NO adsorbate on Si(111) with a complete Si–CH3 termination layer, coverage 0.87 per nm², reacted: split into N (on Si) and O (on Si), 1 N-O bond opened / RPBE-D3//r2SCAN+rVV10 (remark: not checked against measurements; other products may be lower) / energy of reactive adsorption from the gas phase, negative for exothermic adsorption: -3.20 eV
TaCl5 on clean β-Ga2O3(010), coverage 0.73 per nm², reacted: split into TaCl4 (on Ga and O) and Cl (on Ga), 1 Ta-Cl bond opened / ωB97M-V//r2SCAN+rVV10 (remark: not checked against measurements; the surface is metastable, as it has a lower form; other products may be lower) / energy of reactive adsorption from the gas phase, negative for exothermic adsorption: -5.32 eV
HfCp(NMe2)3 adsorbed on hydroxylated anatase TiO2(001), with 4.7 terminal OH per nm², coverage 0.78 per nm², reacted: HfC11H24N3 (with H from the surface, on O) / RPBE-D3//r2SCAN+rVV10 (remark: not checked against measurements; the real surface's reconstruction is left out; other products may be lower) / energy of reactive adsorption from the gas phase, negative for exothermic adsorption: -1.78 eV
1,3-dimethylimidazol-2-ylidene adsorbed on amorphous SiO2 with 4.1 OH per nm², coverage 0.69 per nm², reacted: C5H9N2 (with H from the surface, unbound) / HSE06-D3//r2SCAN+rVV10 (remark: the same calculation in r2SCAN+rVV10 missed its lab check; one small patch, and a learned potential made the glass; the surface is metastable, as it has a lower form; other products may be lower) / energy of reactive adsorption from the gas phase, negative for exothermic adsorption: -2.26 eV
SiMe3Cl adsorbed on hydroxylated wurtzite ZnO(0001), with 5.6 bridging OH per nm², coverage 0.92 per nm², reacted: split into SiC3H9 (on O) and Cl (on Zn), 1 Si-Cl bond opened / r2SCAN+rVV10 (remark: not checked against measurements; the slab has an unscreened polarization field; other products may be lower) / energy of reactive adsorption from the gas phase, negative for exothermic adsorption: -2.84 eV
Ru(EtCp)2 adsorbed on bare θ-TaN(0001), ending in Ta, coverage 1.12 per nm², reacted: split into RuC14H17 (on Ta) and H (on Ta), 1 Ru-C, 1 C-C and 1 C-H bonds opened and 1 Ru-C bond formed / vdW-DF2 (remark: the same calculation in r2SCAN+rVV10 missed its lab check; the surface is metastable, as it has a lower form; other products may be lower) / energy of reactive adsorption from the gas phase, negative for exothermic adsorption: -2.43 eV
trisilylamine adsorbed on Ru(0001), with a quarter layer of O in hcp hollows (2×2), coverage 0.99 per nm², reacted: split into Si3NH4 (on O and Ru) and 5 × H (on Ru), 5 Si-H bonds opened / rev-vdW-DF2 (remark: not checked against measurements; other products may be lower) / energy of reactive adsorption from the gas phase, negative for exothermic adsorption: -4.99 eV
SiMe2(NMe2)2 adsorbed on bare Ta(110), coverage 0.81 per nm², reacted: split into SiC4H12N (on Ta), C2H5N (on Ta) and H (on Ta), 1 Si-N and 1 C-H bonds opened / r2SCAN+rVV10 (remark: this method missed its lab check; other products may be lower) / energy of reactive adsorption from the gas phase, negative for exothermic adsorption: -4.66 eV
SiH2Cl2 adsorbed on a bare TiN(100) slab, coverage 0.86 per nm², reacted: split into SiH2Cl (on Ti) and Cl (on Ti), 1 Si-Cl bond opened / rev-vdW-DF2 (remark: the same calculation in r2SCAN+rVV10 missed its lab check; other products may be lower) / energy of reactive adsorption from the gas phase, negative for exothermic adsorption: -1.60 eV
Hf(NEtMe)4 adsorbed on amorphous InGaZnO4 with 6.9 OH per nm², coverage 0.43 per nm², reacted: HfC12H33N4 (with H from the surface, on Ga and O) / ωB97M-V//r2SCAN+rVV10 (remark: not checked against measurements; one small patch, and a learned potential made the glass; the surface is metastable, as it has a lower form; other products may be lower) / energy of reactive adsorption from the gas phase, negative for exothermic adsorption: -3.90 eV
clean alpha-phase Al2O3(0001) substrate after ClF3 adsorption, coverage 0.73 per nm², reacted: split into F2Cl (on Al) and F (on Al), 1 Cl-F bond opened / HSE06-D3//r2SCAN+rVV10 (remark: not checked against measurements; other products may be lower) / energy of reactive adsorption from the gas phase, negative for exothermic adsorption: -3.79 eV
tricarbonyl(1,3-cyclohexadiene)ruthenium adsorbed on bare W(110), coverage 0.88 per nm², reacted: split into RuC8H8O2 (on W) and CO (on W), 1 Ru-C bond opened / rev-vdW-DF2 (remark: the same calculation in r2SCAN+rVV10 missed its lab check; other products may be lower) / energy of reactive adsorption from the gas phase, negative for exothermic adsorption: -5.32 eV